Calculated properties

crystal	symmetry	system	theory	remark	result
HF2⁻-mediated Al–N bond scission in the AlN model cluster AlCl2(H2O)-NHAl(OH)2(H2O) in water	-	3 further explicit waters, etchant at 1 mol/L, a path on which the metal first binds the new group	ωB97M-V/SMD//B3LYP-D4	this method missed its lab check; the metal has fewer neighbors than in many solids, so may react far more easily than its film; the metal may hold too few waters; ωB97M-V's barriers on metals are below measured ones; forms with a further bridge, which can be much lower, were left out	gas-phase electronic part of the Gibbs energy barrier at 25 °C 72.0 kJ/mol; continuum solvation part of the Gibbs energy barrier at 25 °C -28.7 kJ/mol; zero-point part of the Gibbs energy barrier at 25 °C -2.0 kJ/mol; thermal enthalpy part of the Gibbs energy barrier at 25 °C -0.9 kJ/mol; entropic (-TΔS) part of the Gibbs energy barrier at 25 °C 3.3 kJ/mol
monoclinic Ga2O3	-	Rh-for-Ga substitution, charge +2, spin 1, on the Ga site with 6 O at a mean 2.00 Å, about Cs symmetry, nucleus: Ga with 4 O at 1.81 to 1.91 Å, 3.38 Å from the atom with the most spin, mean of 2 alike	r2SCAN on HSE06 geometries	-	quadrupole coupling eQVzz/h of ⁶⁹Ga 29.7 MHz; net spin on the atom (in its Voronoi cell) 0.001 electrons
Pd	No. 225	in tension along [111], other stresses relaxed	DFT (PBEsol)	not checked against measurements; in r2SCAN an instability sets in before the peak	engineering tensile strain at the peak stress 27.5 %
H-modified TiN(100) (8.4 H nm⁻² added to the bare surface)	-	recoil ejection of TiH from the surface, kick along the outward normal to the group TiH as a whole, which has 4 Ti-N and 1 Ti-H bonds to the surface and whose Ti lies 2.78 Å below the highest atom, 0.71 nm² cell at 0 K, one trajectory after a recoil of 8.8 eV	r2SCAN molecular dynamics	-	rise of the TiH (at 8.8 fs) 0.510 Å; rise of the TiH (at 19.1 fs) 1.05 Å; rise of the TiH (at 29.49 fs) 1.52 Å; rise of the TiH (at 42.99 fs) 2.02 Å; rise of the TiH (at 60.99 fs) 2.54 Å; rise of the TiH (at 81.99 fs) 3.02 Å
amorphous InGaZnO4 with 6.9 OH per nm²	-	band of the umbrella of CH3 bonded to C (3 modes per cell) at the reacting site before the step O-H* + O-SiH2(NHtBu)* → (O)2SiH2* + tBuNH2 (earlier: SiH2(NHtBu)2 binds at O-H and loses NHtBu as tBuNH2), 1.2 nm² cell	DFT (PBEsol)	such values missed their lab check in r2SCAN+rVV10; one small patch, and a learned potential made the glass	harmonic wavenumber (intensity-weighted mean) 1330 cm-1
layered hexagonal GaN co-doped with 16.7 cat% Zn and 16.7 cat% Ti, held flat	-	clamped to the wurtzite phase's (0001) plane at 0% biaxial strain, one quasi-random Ga32Zn8Ti8N48 cell	r2SCAN+rVV10	-	mean Bader charge of Ga 1.69 e; mean Bader charge of Zn 1.13 e; mean Bader charge of Ti 2.04 e; mean Bader charge of N -1.66 e
C_O point defect close to the interface of amorphous SiO2 on amorphous InGaZnO4	-	1.2 Å into the amorphous SiO2 from interface 1	HISS	one site in one model; shallow levels aren't counted; includes a wider rearrangement of the stack; its depth differs with its charge	stable charge with the Fermi level at the VBM of amorphous InGaZnO4 6 e; stable charge with the Fermi level at the CBM of amorphous InGaZnO4 2 e
C atom in an interstitial position near the boundary between nitrided SiO2 and 4H-SiC polar faces	-	0.6 Å into the amorphous SiO2 from interface 2, the C face, (000-1), of 4H-SiC against nitrided SiO2, bonded to 1 C + 1 O at charge +2, bonded to 1 C + 1 O + 1 Si at charge -2, Fermi level at the VBM of 4H-SiC, against graphite	HSE06 hybrid DFT	one site in one model; includes a wider rearrangement of the stack; not checked against measurements	formation energy (charge +1) 2.24 eV; formation energy (charge 0) 2.22 eV
monoclinic HfO2	-	C-for-O substitution complexed with a Lu-for-Hf substitution, charge +2, spin 1/2, on the O site with 3 Hf at a mean 2.08 Å, about C1 symmetry, nucleus: O with 1 C at 1.41 Å and 3 Hf at 2.22 to 2.53 Å, 1.41 Å from the atom with the most spin	r2SCAN on HSE06 geometries	in a test radical the isotropic part was over 25% off the all-electron value	isotropic ¹⁷O hyperfine coupling a -18.1 MHz; axial ¹⁷O hyperfine coupling b (A∥ = a + 2b) -13.6 MHz
gaseous AlMe2(SiH3)	-	name: dimethyl(silyl)aluminium	binary-encounter-Bethe (BEB) theory on G0W0 levels//ωB97X-D3(BJ)	not checked against measurements	total electron-impact ionization cross section at 10 eV 0.114 Å²; total electron-impact ionization cross section at 12 eV 0.761 Å²; total electron-impact ionization cross section at 15 eV 2.80 Å²; total electron-impact ionization cross section at 20 eV 6.70 Å²; total electron-impact ionization cross section at 30 eV 11.6 Å²; total electron-impact ionization cross section at 50 eV 14.7 Å²
hydroxylated α-Al2O3(0001) surface with 15.3 bridging OH groups per nm²	-	band of the umbrella of CH3 bonded to Si (2 modes per cell) at the reacting site before the step O-H* + O-SiMe2(NMe2)* → (O)2SiMe2* + HNMe2 (earlier: SiMe2(NMe2)2 binds at O-H and loses NMe2 as HNMe2), 1.4 nm² cell	DFT (PBEsol)	not checked against measurements	infrared intensity (per cell, field normal to the surface) 19 km/mol
N2TaTi	No. 141	V_N-mediated Ge_N diffusion, an ordered alloy	optB86b-vdW on r2SCAN geometries	not checked against measurements	solute-vacancy binding energy (positive if they attract) 0.61 eV
Ge	-	interstitial Ti, at the measured lattice, charge +2, spin 1, about C3v symmetry, nucleus: Ge with 4 Ge at 2.45 to 2.57 Å and 1 Ti at 2.83 Å, 2.83 Å from the atom with the most spin, mean of 3 alike	r2SCAN on HSE06 geometries	a mean over unlike nuclei or directions; the isotropic part lacks core polarization	isotropic ⁷³Ge hyperfine coupling a 0.84 MHz; axial ⁷³Ge hyperfine coupling b (A∥ = a + 2b) -0.75 MHz
GB diffusion of Ti in the Σ5 (210)[001] symmetric tilt GB of fcc Cu	-	-	DFT (PBEsol)	the same calculation in r2SCAN missed its lab check; may depend on the cell's width	migration barrier of the pair of substitutional Ti and a vacancy on Cu sites (along [1-20]) 1.71 eV
aqueous conversion of [Nb(O2)3(H2O)2]⁻ (roughly dodecahedral, singlet, ligand bound by 6 O) to [Nb(O2)3(H2O)]⁻ (capped octahedral, singlet, ligand bound by 6 O)	-	balanced by liquid water; ligand, in any protonation state: peroxide	ωB97M-V/SMD//B3LYP-D4 with no outer waters	not checked against measurements	standard Gibbs energy change at 25 °C -6.5 kJ/mol
AsGa	-	Al-for-Ga substitution, neutral	HSE06 (partly with r2SCAN force constants) + T-matrix	not checked against measurements	lowest resonant phonon-scattering frequency (sharp or broad, from the scattering phase shifts) 3.5 THz
PtSi	Pnma	MnP-type structure, axes b < a < c, in shear on (010) along [001], other stresses relaxed	DFT (PBEsol)	in r2SCAN the structure is unstable, or nearly so, even before it's strained	true shear stress (at 1.4% shear strain) 1.31 GPa; true shear stress (at 3.5% shear strain) 3.26 GPa; true shear stress (at 7% shear strain) 6.24 GPa; true shear stress (at 10.5% shear strain) 8.70 GPa; true shear stress (at 14% shear strain) 10.3 GPa; true shear stress (at 16.2% shear strain) 10.6 GPa
MoF6* + H* → MoF5* + HF* on Mo/Si-terminated tetragonal MoSi2(110)	-	-	rev-vdW-DF2	this method puts whole depositions too far uphill	reaction energy (each species adsorbed separately) -0.88 eV
loss of one H atom from adsorbed CH3CH2I to the Rh(111) surface, leaving CH3CHI* and H*, at a CH2CHCH2 precoverage of 3.0 per nm²	-	1.01 nm² cell	harmonic transition-state theory on r2SCAN+rVV10//rev-vdW-DF2	the same calculation in rev-vdW-DF2 missed its lab check on clean surfaces' barriers; the barrier may be too high, as the path starts above the reactants' lowest state; any barrier to entering the layer is left out; the slab's lower magnetic state isn't used	log10 of the reaction probability per collision from the gas (300 °C, if the layer doesn't block it) -0.9
CW	No. 187	free-standing 3.06 nm thick (11-20) film, 21 atomic layers	PBEsol on rescaled r2SCAN geometries	functionals differ widely on its moments	density of states at the Fermi level 0.215 states/(eV atom)
fourth transition state in the aqueous cleavage of the Si-O bond of SiF3-OZr(OH)3 (a cluster model of a silicate of Zr) by HF2⁻	-	3 further explicit waters, etchant at 1 mol/L, associative path; at this point: Si-O breaks	ωB97M-V/SMD//B3LYP-D4	-	Si-O Wiberg bond order (bond to the leaving group) 0.04; intrinsic atomic orbital charge on the central Si 2.09 e; intrinsic atomic orbital charge on the leaving O -0.89 e
cyclo[CH(O)CHCHCHCHCH]* → cyclo[CCHCHCH(O)CHCH]* + H* on Ir(100)	-	-	r2SCAN+rVV10//rev-vdW-DF2	not checked against measurements	reaction energy (each species adsorbed separately) -0.18 eV
amorphous Ga-Zn oxide (Ga:Zn = 5:1)	-	O atom (bonded to 3 Ga at 1.85 to 1.90 Å), defect-free, quenched sample 5	r2SCAN with semicore states	such values missed their lab check; a learned potential made the glass	quadrupole coupling C_Q of ¹⁷O 4.49 MHz
Ni(Me-amd) adsorbed on Ni/Si-terminated NiSi(010) (axes b < a < c)	-	Me-amd: N,N'-dimethylacetamidinate	r2SCAN+rVV10//rev-vdW-DF2	the same calculation in rev-vdW-DF2 missed its lab check	formation energy (against Ni(s), CH4(g), NH3(g) and H2(g)) 2.24 eV